First-principles data

With r2SCAN+rVV10, we obtain for the In_Sn defect in Cd2HfSnO6 (space group R3) (1 in 4) (remark: doubtful: the moment doesn't fit the electron count, so bands are partly filled on this k-mesh) a cell spin magnetic moment of 0.855 μB and a maximum spin magnetic moment on a single atom of 0.064 μB.